Compound; Space group; System; Functional; Remark; Result
CuAu-I ordered InGaAs₂; -; point defect Re_Ga, overall spin moment 1 μB when the defect charge is +1, 0 μB when it is 0; HISS + one-dimensional multiphonon theory with HSE06 coupling; "other routes probably dominate; such values missed their lab check badly, and real capture can be far faster"; "direct multiphonon electron capture cross-section at 300 K, charge state +1 3.1e-24 cm²; direct multiphonon hole capture cross-section at 300 K, charge state 0 2.5e-23 cm²"
α-quartz GeO2; P3121; S on O's site, net spin 0 μB at charge +2 and 1 μB at charge +1, in a metastable form at charge +1; r2SCAN + one-dimensional multiphonon theory with HSE06 coupling; "it has rearranged away from the named sites; the same atoms are lower as another defect; the carrier changes its orbital on the way; from an extrapolated curve; other routes probably dominate; near or past the s-wave limit, so it only shows fast capture; such values missed their lab check badly, and real capture can be far faster"; direct multiphonon electron capture cross-section at 300 K, charge state +2 2.2e-13 cm²
bixbyite Y₂O₃; -; point defect Ni_Y, Y site in a shell of 6 O, mean radius 2.28 Å, charge states 0 and -1 with net moments of 1 μB and 2 μB respectively; DD-r2SCAN + one-dimensional multiphonon theory with HSE06 coupling; "the carrier changes its orbital on the way; the host also self-traps holes; from an extrapolated curve; such values missed their lab check badly, and real capture can be far faster"; direct multiphonon hole capture cross-section at 300 K, charge state -1 1.7e-15 cm²
rutile SnO₂; -; point defect Mg_Sn, overall spin moment 1 μB when the defect charge is -1, 0 μB when it is -2; HISS + one-dimensional multiphonon theory with HSE06 coupling; "from an extrapolated curve; near or past the s-wave limit, so it only shows fast capture; such values missed their lab check badly, and real capture can be far faster"; direct multiphonon hole capture cross-section at 300 K, charge state -2 8.5e-13 cm²
zincite (ZnO); -; point defect Te_O, overall spin moment 0 μB when the defect charge is +2, 1 μB when it is +1; DD-r2SCAN + one-dimensional multiphonon theory with HSE06 coupling; "a lower electronic state was found; one vibration describes it poorly; from an extrapolated curve; other routes probably dominate; such values missed their lab check badly, and real capture can be far faster"; direct multiphonon electron capture cross-section at 300 K, charge state +2 6e-16 cm²
monoclinic ZrO₂; -; point defect Ag_Zr, overall spin moment 1 μB when the defect charge is 0, 0 μB when it is -1; r2SCAN + one-dimensional multiphonon theory with HSE06 coupling; "one charge is never the lowest (negative U); the same atoms are lower as another defect; the host also self-traps holes; from an extrapolated curve; such values missed their lab check badly, and real capture can be far faster"; direct multiphonon hole capture cross-section at 300 K, charge state -1 5.7e-16 cm²
wurtzite AlN; P63mc; Ta on Al's site, net spin 1 μB at charge +1 and 2 μB at charge 0; r2SCAN + one-dimensional multiphonon theory with HSE06 coupling; "the carrier changes its orbital on the way; other routes probably dominate; depends on where the coupling is taken; such values missed their lab check badly, and real capture can be far faster"; direct multiphonon electron capture cross-section at 300 K, charge state +1 2e-17 cm²
HfZrO₄ (hafnium zirconium oxide); No. 7; point defect Sb_Hf, overall spin moment 1 μB when the defect charge is -4, 0 μB when it is -5; HSE06 + one-dimensional multiphonon theory; "one charge is never the lowest (negative U); the same atoms are lower as another defect; an unsure charge correction; the repulsion is overstated; such values missed their lab check badly, and real capture can be far faster"; "direct multiphonon electron capture cross-section at 300 K, charge state -4 3e-21 cm²; direct multiphonon electron capture cross-section at 150 K, charge state -4 3.4e-23 cm²; direct multiphonon electron capture cross-section at 450 K, charge state -4 2.5e-20 cm²; electron trapping coefficient at 300 K via direct multiphonon emission, trap charge state -4 prior to capture 2.6e-14 cm³/s; E_a of the electron capture cross section around 300 K, defect initially in charge state -4 0.15 eV"
Si-I; -; (Ge_Si + Au_Si) complex, N↑ − N↓ equivalent to 3 μB at q = 0 and 2 μB at q = -1, higher-lying local minimum at q = -1; HISS + one-dimensional multiphonon theory with HSE06 coupling; "the spin is unsure; the pair isn't bound at some charges; from an extrapolated curve; other routes probably dominate; such values missed their lab check badly, and real capture can be far faster"; "direct multiphonon electron capture cross-section at 300 K, charge state 0 3.1e-19 cm²; direct multiphonon hole capture cross-section at 300 K, charge state -1 1.3e-24 cm²"
3C-SiC; No. 216; point defect Mn_Si, overall spin moment 2 μB when the defect charge is +1, 3 μB when it is 0; r2SCAN + one-dimensional multiphonon theory with HSE06 coupling; "the carrier changes its orbital on the way; from an extrapolated curve; other routes probably dominate; such values missed their lab check badly, and real capture can be far faster"; direct multiphonon electron capture cross-section at 300 K, charge state +1 5.5e-15 cm²
alpha-quartz SiO₂; -; (Va_O + Al_Si) complex, N↑ − N↓ equivalent to 0 μB at q = +1 and 1 μB at q = 0, higher-lying local minimum at q = +1; DD-r2SCAN + one-dimensional multiphonon theory with HSE06 coupling; "it has rearranged away from the named sites; one charge is never the lowest (negative U); the carrier changes its orbital on the way; one vibration describes it poorly; depends on where the coupling is taken; such values missed their lab check badly, and real capture can be far faster"; direct multiphonon hole capture cross-section at 300 K, charge state 0 2.9e-22 cm²
beta-Si₃N₄; -; (P_Si + P_Si) complex, overall spin moment 1 μB when the defect charge is -1, 0 μB when it is -2; r2SCAN + one-dimensional multiphonon theory with HSE06 coupling; "it has rearranged away from the named sites; one charge is never the lowest (negative U); such values missed their lab check badly, and real capture can be far faster"; direct multiphonon electron capture cross-section at 300 K, charge state -1 8e-19 cm²
monoclinic Ga₂O₃; -; (Va_O + Sn_Ga) complex, on the 6-fold O-coordinated Ga site (mean Ga–O 2.00 Å) and the 4-fold Ga-coordinated O site (mean O–Ga 2.01 Å), magnetic moment 1 μB in the +2 charge state and 0 μB in the +1 state, metastable configuration for charges +2 and +1; DD-r2SCAN + one-dimensional multiphonon theory with HSE06 coupling; "one charge is never the lowest (negative U); the pair isn't bound at some charges; from an extrapolated curve; such values missed their lab check badly, and real capture can be far faster"; direct multiphonon electron capture cross-section at 300 K, charge state +2 2.8e-15 cm²
zinc-blende GaAs; F-43m; interstitial Ti, net spin 2 μB at charge +2 and 3 μB at charge +1; r2SCAN + one-dimensional multiphonon theory with HSE06 coupling; "other routes probably dominate; such values missed their lab check badly, and real capture can be far faster"; direct multiphonon electron capture cross-section at 300 K, charge state +2 5.8e-24 cm²
zinc-blende GaP; No. 216; point defect Va_P, overall spin moment 1 μB when the defect charge is -2, 0 μB when it is -3; r2SCAN + one-dimensional multiphonon theory with HSE06 coupling; "one charge is never the lowest (negative U); the same atoms are lower as another defect; the carrier changes its orbital on the way; such values missed their lab check badly, and real capture can be far faster"; direct multiphonon electron capture cross-section at 300 K, charge state -2 1.6e-19 cm²
monoclinic HfO₂; No. 14; (Va_O + S_O) complex, at O sites with 3 Hf neighbors (average 2.08 Å) and 3 Hf neighbors (average 2.08 Å), spin moment 1 μB in the -1 charge state and 0 μB in the -2 charge state; HISS + one-dimensional multiphonon theory with HSE06 coupling; "it has rearranged away from the named sites; one charge is never the lowest (negative U); such values missed their lab check badly, and real capture can be far faster"; direct multiphonon electron capture cross-section at 300 K, charge state -1 4.4e-18 cm²
α-Al2O3; R-3c; Ge on Al's site next to a vacancy of O, net spin 0 μB at charge +3 and 1 μB at charge +2, in a metastable form at charge +3; r2SCAN + one-dimensional multiphonon theory with HSE06 coupling; "one charge is never the lowest (negative U); the pair isn't bound at some charges; the repulsion is overstated; such values missed their lab check badly, and real capture can be far faster"; direct multiphonon hole capture cross-section at 300 K, charge state +2 4.7e-22 cm²
periclase (MgO); -; point defect C_O, N↑ − N↓ equivalent to 1 μB at q = +3 and 2 μB at q = +2, higher-lying local minimum at q = +2; r2SCAN + one-dimensional multiphonon theory with HSE06 coupling; "it has rearranged away from the named sites; one charge is never the lowest (negative U); a lower electronic state was found; from an extrapolated curve; such values missed their lab check badly, and real capture can be far faster"; direct multiphonon electron capture cross-section at 300 K, charge state +3 2.2e-14 cm²
InGaZnO₄ (indium gallium zinc oxide); No. 10; (Va_In + Al_Zn) complex, cation-ordered structure, In site coordinated by 6 O, average distance 2.19 Å, total magnetic moment 1 μB for q = -1 and 0 μB for q = -2; HISS + one-dimensional multiphonon theory with HSE06 coupling; "from an extrapolated curve; near or past the s-wave limit, so it only shows fast capture; such values missed their lab check badly, and real capture can be far faster"; direct multiphonon hole capture cross-section at 300 K, charge state -2 2.6e-14 cm²
anatase TiO₂; -; point defect Fe_Ti, overall spin moment 4 μB when the defect charge is +2, 3 μB when it is +1; HISS + one-dimensional multiphonon theory with HSE06 coupling; "the same atoms are lower as another defect; the spin is unsure; a lower electronic state was found; from an extrapolated curve; other routes probably dominate; such values missed their lab check badly, and real capture can be far faster"; direct multiphonon electron capture cross-section at 300 K, charge state +2 9.2e-22 cm²
wurtzite GaN; -; (Nᵢ + Ge_Ga) complex, overall spin moment 1 μB when the defect charge is +1, 0 μB when it is 0; r2SCAN + one-dimensional multiphonon theory with HSE06 coupling; "the carrier changes its orbital on the way; other routes probably dominate; such values missed their lab check badly, and real capture can be far faster"; direct multiphonon electron capture cross-section at 300 K, charge state +1 9.1e-17 cm²
hexagonal La₂O₃; No. 164; point defect C_O, N↑ − N↓ equivalent to 1 μB at q = +3 and 2 μB at q = +2, higher-lying local minimum at q = +2; HISS + one-dimensional multiphonon theory with HSE06 coupling; "one charge is never the lowest (negative U); a lower electronic state was found; the carrier changes its orbital on the way; from an extrapolated curve; near or past the s-wave limit, so it only shows fast capture; such values missed their lab check badly, and real capture can be far faster"; direct multiphonon electron capture cross-section at 300 K, charge state +3 2.5e-13 cm²
bixbyite In₂O₃; No. 206; (Va_In + Ti_In) complex, 6-fold O-coordinated In site (mean distance 2.18 Å) and 6-fold O-coordinated In site (mean distance 2.19 Å), total magnetic moment 1 μB for q = -1 and 0 μB for q = -2, metastable configuration for q = -1; r2SCAN + one-dimensional multiphonon theory with HSE06 coupling; "one charge is never the lowest (negative U); such values missed their lab check badly, and real capture can be far faster"; direct multiphonon electron capture cross-section at 300 K, charge state -1 1.3e-17 cm²
zinc-blende InP; -; point defect Sb_In, overall spin moment 1 μB when the defect charge is +1, 0 μB when it is 0; r2SCAN + one-dimensional multiphonon theory with HSE06 coupling; such values missed their lab check badly, and real capture can be far faster; direct multiphonon electron capture cross-section at 300 K, charge state +1 2.6e-13 cm²
BN; F-43m; Zn on B's site, net spin 1 μB at charge 0 and 0 μB at charge -1; r2SCAN + one-dimensional multiphonon theory with HSE06 coupling; "from an extrapolated curve; near or past the s-wave limit, so it only shows fast capture; such values missed their lab check badly, and real capture can be far faster"; direct multiphonon hole capture cross-section at 300 K, charge state -1 4.7e-14 cm²
Si2N2O; Cmc21; Mn on Si's site, net spin 2 μB at charge +1 and 3 μB at charge 0; DD-r2SCAN + one-dimensional multiphonon theory with HSE06 coupling; such values missed their lab check badly, and real capture can be far faster; direct multiphonon hole capture cross-section at 300 K, charge state 0 5.5e-16 cm²
Ge-I; -; (Ga_Ge + Ga_Ge) complex, overall spin moment 1 μB when the defect charge is -1, 0 μB when it is -2; HSE06 + one-dimensional multiphonon theory; "the pair isn't bound at some charges; the carrier changes its orbital on the way; from an extrapolated curve; other routes probably dominate; such values missed their lab check badly, and real capture can be far faster"; "direct multiphonon electron capture cross-section at 300 K, charge state -1 9.4e-20 cm²; direct multiphonon electron capture cross-section at 150 K, charge state -1 1e-21 cm²; direct multiphonon electron capture cross-section at 450 K, charge state -1 6.7e-19 cm²; electron trapping coefficient at 300 K via direct multiphonon emission, trap charge state -1 prior to capture 2.4e-12 cm³/s; E_a of the electron capture cross section around 300 K, defect initially in charge state -1 0.14 eV"